DFT results

## LaTaN2O [Fmmm], C substituting for N (6-fold site), 6.25% C
DFT-PBE results
remark: doubtful: the moment doesn't fit the electron count, so bands are partly filled on this k-mesh
net spin moment of the cell: 0.778 μB
largest spin moment on one atom: 0.248 μB

## ZnAuHf4 [C2/m]
DFT-PBEsol results
volume: 20 Å³ per atom